Computed values

trigonal La₃Bi₂S (P-3m1); r²SCAN+rVV10; ε_2 at 0.5 eV excluding the intraband (Drude) term 26; ε_2 at 0.75 eV excluding the intraband (Drude) term 10; ε_2 at 1 eV excluding the intraband (Drude) term 6.5; ε_2 at 1.25 eV excluding the intraband (Drude) term 5.5; ε_2 at 1.5 eV excluding the intraband (Drude) term 6.6; ε_2 at 2 eV excluding the intraband (Drude) term 8.6